compound & case & theory & electronic energy difference E(quartet) − E(doublet) [eV] \\
\hline
gaseous Ni(Me-amd)2⁺ & doublet, cation of: bis(N,N'-dimethylacetamidinato)nickel & r2SCAN-D4//ωB97X-D3(BJ) & 0.99 \\